Calculated properties

When [Sc(C₆H₆O₇)(H₂O)₄]⁺(aq) (distorted pentagonal bipyramidal, singlet, ligand bound by 1 alcohol OH and 2 carboxyl O, protonated at carboxyl O and coordinated alcohol O; ligand, in any protonation state: citrate) is calculated with B3LYP-D4/C-PCM with no outer waters, the highest harmonic wavenumber is 3828 cm-1.
We ran TASK on r2SCAN geometries on hexagonal InN (P63mc) with Si substituting for 6.25% of the In atoms (2.0×10²¹ cm⁻³) (periodic dopants in charge state q = 0, undoped lattice parameters from r2SCAN, w/o SOC) (remark: not checked against measurements) and found that its shift on doping of the lowest level into which the valence band edge splits is -0.622 eV, its spectral weight of the lowest level into which the valence band edge splits is 8 %, its shift on doping of the second-lowest level into which the valence band edge splits is -0.039 eV and its spectral weight of the second-lowest level into which the valence band edge splits is 77 %.
When Cl interstitial in low-density amorphous InGaZnO₄ (5.24 g/cm³) (EF − E_CBM = 0, Δμ = 0 with respect to ½Cl₂) is calculated with r2SCAN (remark: a learned potential made the glass; not checked against measurements), the standard deviation over sites of the formation energy (charge -1) is 0.20 eV.
We ran harmonic transition-state theory on optB88-vdW//rev-vdW-DF2 on SiH₃Cl* → SiH₃* + Cl*, Co/Si-terminated CoSi(100), 0.6 iPr-dad nm⁻² precoverage (1.56 nm² cell, iPr-dad: 1,4-diisopropyl-1,4-diazabutadiene) (remark: the same calculation in rev-vdW-DF2 missed its lab check on clean surfaces' barriers; it may split as it lands) and found that its log10 of the forward rate constant in s⁻¹ (200 °C) is 8.1, its log10 of the forward rate constant in s⁻¹ (300 °C) is 8.9 and its log10 of the forward rate constant in s⁻¹ (400 °C) is 9.5.
When hexafluoroacetylacetone (enol) adsorbed on hydroxylated bixbyite In2O3(111), with 3.4 bridging OH per nm² (undissociated, 0.56 molecules/nm²) is calculated with r2SCAN+rVV10 (remark: at best metastable, as a reacted form is lower in r2SCAN+rVV10), the shortest bond from adsorbate C to surface In is 2.46 Å, the shortest bond from adsorbate O to surface In is 2.32 Å, the shortest bond from adsorbate C to surface O is 1.42 Å, the shortest hydrogen bond (O-H···F, from the surface's H to the acceptor) is 2.11 Å, the largest change in C-C bond length on adsorption is 0.145 Å and the largest change in C-O bond length on adsorption is 0.097 Å.
We ran RPBE on r2SCAN geometries on aluminum vacancy (V(Al)) diffusion in NbAl₃ (space group I4/mmm) (self-diffusion, μ limits set by elemental reference phases or by vacancy formation energy reaching zero, no competing compounds included) (remark: the same calculation in r2SCAN missed its lab check; diffusion in real samples may be far faster) and found that its activation energy of diffusion with equilibrium vacancies (Nb-rich) is 2.38 eV and its activation energy of diffusion with equilibrium vacancies (Al-rich) is 2.94 eV.
When cleavage of one Mo–(CH₃)₃CN bond in adsorbed Mo((CH₃)₃CN)2(N(CH₃)₂)2 to give Mo((CH₃)₃CN)(N(CH₃)₂)2* + (CH₃)₃CN* on the Mo(110) slab precovered by 5.7 CH₃ species per nm² (in-plane cell area 1.75 nm²) is calculated with rev-vdW-DF2 (remark: this method missed its lab check on clean surfaces' barriers; getting through the layer probably has a higher barrier; it binds differently on the clean surface), the energy of the transition state less that on the clean surface, both relative to the gas is 4.18 eV.
When the product complex of the gas-phase protolysis PtF6 + (CH3)2NNH2 → Pt(CH3N(CH3)NH)F5 + HF (triplet) is calculated with ωB97M-V//ωB97X-D3(BJ) (remark: not checked against measurements; strong spin-orbit coupling is left out), the enthalpy at 298 K relative to the separated reactants is -409.3 kJ/mol.
When Ti impurity in MoP (space group P6̄m2) (chemical-potential range limited by precipitation of the pure elements or by vacancies forming spontaneously, without other compounds as competing phases) is calculated with PBEsol on r2SCAN geometries (remark: the same calculation in r2SCAN missed its lab check; this route is in doubt), the equilibrium activation energy of diffusion by Mo vacancies, from its most stable site (Mo-rich) is 6.55 eV and the equilibrium activation energy of diffusion by Mo vacancies, from its most stable site (P-rich) is 5.03 eV.
When a free-standing (001) slab of polar orthorhombic (Pca21) Hf₀.₅Zr₀.₅O₂ with 6 cation layers (polar axis c, Hf and Zr in alternating planes, 1×2 cell, with 2 OH⁻ on the positive face and 2 H⁺ on the negative face, doped with 2 Sc for Hf and 1 O vacancy per 53 Å² cell, dopants in the outermost cation layer at the positive face) is calculated with PBEsol on r2SCAN+rVV10 geometries (remark: the same calculation in r2SCAN+rVV10 missed its lab check; includes a lasting rearrangement of the host; includes a rearrangement of a face with the dopants in the middle), the segregation energy from the film's middle (negative if favorable) is -0.077 eV per Sc.
We ran PBEsol on HSE06 geometries on N on O's site next to interstitial H in hexagonal La2O3 (space group P-3m1) (charge -1, spin 1/2, on the O site with 6 La at a mean 2.73 Å, about C3v symmetry, nucleus: La with 7 O at 2.36 to 2.82 Å, 4.23 Å from the atom with the most spin, mean of 3 alike) (remark: hardly checked against measurements for such a metal; this charge is never the stable one; the orbital term is left out, and may be large; the isotropic part lacks core polarization) and found that its isotropic ¹³⁹La hyperfine coupling a is -2.33 MHz and its axial ¹³⁹La hyperfine coupling b (A∥ = a + 2b) is 2.46 MHz.
When Os migration by the vacancy mechanism in Pd2Si (space group P-62m) (on Pd's site, paired with a vacancy of Pd) is calculated with r2SCAN, the Bader charge of Os (in the lowest state) is -1.41 e, the magnetic moment of Os (in the lowest state) is 0 μB, the relaxation volume (in the lowest state) is -5.4 Å³, the shortest Os-Si distance (in the lowest state) is 2.33 Å and the shortest Os-Pd distance (in the lowest state) is 2.90 Å.
When the band of the O-H stretch of hydrogen-bonded OH bonded to two Al (the higher in wavenumber of 2 such; 2 modes per cell) at the reacting site after the step O-H* + MoOCl4 → O-MoOCl3* + HCl on hydroxylated α-Al2O3(0001), with 15.3 bridging OH per nm² (1.4 nm² cell) is calculated with r2SCAN+rVV10 (remark: not checked against measurements; the product may have lower forms), the infrared intensity (per cell, field normal to the surface) is 100 km/mol.
When the reaction SiH2(NEt2)2 → SiH2(NEt2)* + NEt2* (dissociative adsorption) on clean monoclinic HfO₂(1̄11) (A = 1.31 nm² per surface cell) is calculated with RPBE//r2SCAN+rVV10 (remark: r2SCAN+rVV10 missed its lab check on barriers; a higher saddle may lie on the way), the activation barrier (from the adsorbed state) is -0.13 eV, the transition-state energy (relative to the separated reactants) is 0.97 eV, the reverse barrier is 0.08 eV and the overall barrier (largest rise from any state to a later one) is 1.11 eV.
We ran r2SCAN on an O atom (neighbours Zn at 1.94 Å (which has 4 O), Zn at 1.98 Å (4 O), Zn at 2.02 Å (4 O), In at 2.13 Å (4 O); 2.59 Å from the defect) at an O vacancy holding two H (charge 0; as two H on metals; the missing O was bonded to 1 In and 3 Zn; nearest metals Zn at 1.8 Å, In at 1.8 Å, Zn at 2.2 Å, Zn at 2.7 Å and In at 3.2 Å) in amorphous In-Zn oxide (In:Zn = 1:2) (remark: not checked against measurements; a learned potential made the glass; with the core hole its sign may differ) and found that its initial-state O 1s binding-energy shift (relative to its element's mean in the defect-free film) is -0.05 eV and its initial-state O 1s binding-energy shift (relative to the same atom without the defect) is -0.51 eV.
We ran r2SCAN on a substitutional nitrogen dopant paired with a substitutional sulfur dopant (NC–SC) in cubic diamond (C) (most stable geometry for each charge state) and found that its relaxation volume (charge +2, Fermi level at the valence band top) is 9.0 Å³, its relaxation volume (charge +2, Fermi level at the conduction band bottom) is 10.7 Å³, its slope of the formation energy with tensile biaxial strain in the (001) plane (charge +2, Fermi level at the valence band top) is -454 meV/%, its slope of the formation energy with tensile strain under uniaxial stress along [110] (charge +2, Fermi level at the valence band top, minimum over orientations) is -285 meV/% and its slope of the formation energy with tensile strain under uniaxial stress along [110] (charge +2, Fermi level at the valence band top, maximum over orientations) is -163 meV/%.
We ran a mean-field microkinetic model on r2SCAN+rVV10//rev-vdW-DF2 (worse than guessing on published processes) on thermal ALD of Ru on Ru(101̄1) from Ru(N,N'-dimethylacetamidinate)2(CO)₂, followed by NH₃ (doses: 10 Pa for 2 s then 100 Pa for 10 s, with 5 s purges, Me-amd: N,N'-dimethylacetamidinate) (remark: this model missed its lab check; the precursor already loosens a ligand as it lands; the model has no sink for the precursor's carbon, so any that stays limits growth) and found that its lowest temperature of the ALD window (scanned from 50 to 400 °C) is 375 °C.
We ran rev-vdW-DF2 on Al/Ru-terminated RuAl(110) with adsorbed cyclo-CH₂CH₂CH₂CH₂CH₂CH and found that its net Bader charge on the adsorbate is -0.29 e, its work function change on adsorption (one adsorbate per 1.01 nm²) is -0.96 eV and its highest harmonic wavenumber of the adsorbate is 2982 cm-1.
When an H on metal at an O vacancy holding two H (charge 0) in amorphous indium-zinc oxide (1:1 In:Zn) is calculated with HSE06 on r2SCAN geometries (remark: such values missed their lab check, which had only other elements; a learned potential made the glass; some sites aren't minima in HSE06; some sites include a lasting rearrangement of the glass), the size of the quadrupole coupling C_Q of ²H (mean over 14 sites) is 0.059 MHz, the size of the quadrupole coupling C_Q of ²H (lowest of 14 sites) is 0.038 MHz, the size of the quadrupole coupling C_Q of ²H (highest of 14 sites) is 0.094 MHz, the scatter (1σ) of the size of the quadrupole coupling C_Q of ²H (over 14 sites) is 0.015 MHz, the size of the quadrupole coupling C_Q of ²H (mean over the 5 sites where it's bonded to 2 In) is 0.065 MHz and the size of the quadrupole coupling C_Q of ²H (mean over the 3 sites where it's bonded to 3 In) is 0.050 MHz.
We ran r2SCAN+rVV10 on the removal of one surface atom as Ta(g) on Cl-covered Ta(110) at a coverage of 1.1 Cl atoms/nm², starting from the clean surface (surface area of 0.92 nm² per cell) (remark: not checked against measurements; an upper bound; r2SCAN+rVV10's magnetism here may be an artefact) and found that its removal energy (at the easiest site found, with any ligands taken from the surface) is 9.62 eV.
We ran HSE06 on selenium incorporated on the nitrogen sublattice (SeN) in AlN (overall spin moment 0 μB when the defect charge is +1, 1 μB when it is 0) and found that its mass-weighted displacement ΔQ between the charge states (+1/0) is 2.04 amu^½ Å and its largest displacement of an atom between the charge states (+1/0) is 0.20 Å.
We ran rev-vdW-DF2 on the band of the twist of NH2 bonded to Hf and Si (mixed with the rock of NH2 bonded to Hf and Si; the lower in wavenumber of 2 such; one mode per cell) at the reacting site after the step N-H* + N-Hf(NH2)3* → (N)2Hf(NH2)2* + NH3 (earlier: HfCl4 binds at N-H and loses Cl as HCl, then NH3 replaces the grafted group's Cl with NH2, releasing HCl (three times)) on β-Si₃N₄(0001) with 6.0 NH₂/nm² and 6.0 NH/nm² (in-plane cell area of 1.5 nm²) (remark: not checked against measurements; the product may have lower forms) and found that its infrared intensity (per cell, field normal to the surface) is 37 km/mol.
We ran PBEsol on the band of the C-H stretch of CH bonded to Al and two C (mixed with the C-H stretch of CH bonded to two C; one mode per cell) at the reacting site after the step RuCp2 → Ru(C5H5)* + C5H5* on bare Al(111) surface (in-plane cell area of 1.1 nm²) (remark: the product may have lower forms) and found that its mean length of the stretching bonds is 1.095 Å.
We ran DD-r2SCAN on carbon incorporated on the phosphorus sublattice paired with a phosphorus-on-indium antisite (CP–PIn) in InP (most stable geometry for each charge state) and found that its transition level above valence band (0/-1) is 1.35 eV, its pressure coefficient of the transition level's height above the valence band (0/-1) is 57 meV/GPa and its pressure coefficient of the transition level's depth below the conduction band (0/-1) is 31 meV/GPa.
We ran harmonic transition-state theory on RPBE//rev-vdW-DF2 on the reaction Ir(acac)3* → Ir(acac)2* + acac* on Ir(211) precovered with 4.4 Al per nm² (1.82 nm² cell, acac: acetylacetonate) (remark: DFT didn't follow the whole path; may be too fast, as any rise to the separated fragments isn't counted) and found that its log10 of the reaction probability per collision from the gas (300 °C) is -17.7.
When a potassium interstitial defect (Kᵢ) in YAG (Y₃Al₅O₁₂) (space group Ia3̄d) is calculated with DD-RSH-CAM, the distance from the K atom to its nearest neighbour, O (charge +1) is 2.19 Å and the distance from the K atom to its nearest neighbour, O (charge 0) is 2.18 Å.
When rhodium incorporated on the titanium sublattice (RhTi) in tetragonal SrTiO₃ (space group I4/mcm) (overall spin moment 1 μB when the defect charge is 0, 0 μB when it is -1) is calculated with r2SCAN + one-dimensional multiphonon theory with HSE06 coupling (remark: the carrier changes its orbital on the way; depends on the cell's size; may include a distortion of the host itself; from an extrapolated curve; other routes probably dominate; such values missed their lab check badly, and real capture can be far faster), the direct multiphonon capture cross-section at 300 K (hole capture at charge -1) is 9.6e-16 cm².
We ran binary-encounter-Bethe (BEB) theory on Hartree-Fock orbitals with an ωB97M-V threshold on gaseous ScCp2Br (name: bromobis(cyclopentadienyl)scandium) (remark: not checked against measurements) and found that its peak total electron-impact ionization cross section is 28.4 Å² and its electron energy at the peak of the ionization cross section is 71 eV.
We ran ωB97X-D3(BJ) on the product complex of the gas-phase reaction Si(CH3)2(N(CH3)2)2 + Si(OH)3(Si(OH)3) → Si(CH3)2(N(CH3)2)(Si(OH)3) + Si(OH)3(N(CH3)2) (singlet; second reactant: a molecular model of an oxygen vacancy, which is an Si-Si bond; surface modeled: silica) and found that its Si-N distance (bond that the reaction forms) is 1.74 Å and its Si-N Mayer bond order (bond that the reaction forms) is 0.99.
When V_O + H near the interface of a-ZrO₂ on a-Al₂O₃ (distance from interface 1 into the amorphous Al₂O₃: 1.9 Å) is calculated with HSE06 (remark: one site in one model; a lower structure may be missing; the passivant doesn't stay bonded at the defect; not checked against measurements), the binding energy (positive if bound) relative to a free H atom (charge +2 before and after) is -0.10 eV.
We ran optB88-vdW//rev-vdW-DF2 on the reaction Co(EtCp)2(g) + 14 NH3(g) → Co(s) + 14 HCN(g) + 23 H2(g) (remark: this method missed its lab check, putting depositions too far uphill) and found that its electronic reaction energy is 28.87 eV, its reaction free energy with each gas at 1 bar (200 °C) is 9.50 eV, its reaction free energy with each gas at 1 bar (300 °C) is 6.57 eV and its reaction free energy with each gas at 1 bar (400 °C) is 3.59 eV.
We ran r2SCAN+rVV10 on Se-for-anion substituted Pca21 Hf₀.₅Zr₀.₅O₂, 6.25% of the anion sites (stress-free, one Hf₁₆Zr₁₆O₆₀Se₄ SQS, monodomain, 1 = long axis, 3 = polarization direction with fluorite as the nonpolar reference) (remark: not checked against measurements) and found that its piezoelectric constant d33 is 0.7 pm/V, its piezoelectric constant d31 is 1.2 pm/V, its piezoelectric constant d32 is -10.2 pm/V, its piezoelectric constant d15 is -3.8 pm/V, its piezoelectric constant d24 is 14.2 pm/V and its piezoelectric constant d33,f of a clamped film (along c) is -3.36 pm/V.